DFT results

ZB InP, pair made of a H interstitial and a substitutional O impurity at the P site (H_i–O_P), charge +1, spin 1/2, about C3v symmetry, nucleus: P with 4 In at 2.54 to 2.56 Å, 3.98 Å from the atom with the most spin, mean of 3 alike / r2SCAN on HSE06 geometries (remark: this charge is never the stable one; the isotropic part lacks core polarization) / isotropic ³¹P hyperfine coupling constant 71.1 MHz / b(³¹P) (A∥ = a + 2b) 18.5 MHz